{"formula": "Cd5HgSe4Te2", "sg": "Cm", "case": "Bi substituting for Te (next to 3 Cd and 1 Hg), 1 in 6", "xc": "optB88-vdW", "remark": "doubtful: it includes the strain energy of another functional's geometry", "substitutional energy [eV]": 1.57}
{"formula": "Cd₂Hg₃S₆Zn", "sg": "#156", "case": "Cl_{S} (site 5 of 6), 1 in 24", "xc": "LDA", "calculated HOMO-LUMO gap [eV]": 0.000}
{"formula": "PtY₂", "sg": "#62", "case": "Ag_{Pt}, 1 in 8", "xc": "r2SCAN+SOC", "D(E) averaged from about 0.4 eV below to about 0.4 eV above EF [states/eV per atom]": 0.891}
{"formula": "CdZnSSe", "sg": "Pmm2, no. 25", "case": "Zn-site B (site 2 of 3), substituted fraction x = 1/6", "xc": "r2SCAN+D4", "substitutional energy [eV]": 3.40}
{"formula": "YInV2O8", "sg": "I-4m2", "case": "(100) surface, 7.0 Å film", "xc": "HSE06", "calculated minimum direct band gap [eV]": 4.289}
{"formula": "dinickel boride(001) surface", "sg": "#62", "case": "9.3 Å film", "xc": "EV93", "E_vac − EF [eV]": 4.21}
{"formula": "orthorhombic yttrium orthoferrite(100) surface", "case": "5.5 Å film", "xc": "HSE06", "remark": "doubtful: the run may have ended in a false, metastable or unconverged electronic or spin state", "calculated Eg [eV]": 1.70, "observed": "YFeO3 (Pnma): band gap = 2.6 eV (n-type electrode)"}
{"formula": "europium(0001) surface", "sg": "#194", "case": "12.2 Å film", "xc": "PBEsol", "calculated Eg [eV]": 0.00, "observed": "bulk Eu (phase not stated): band gap = 0 eV (metallic, no gap)"}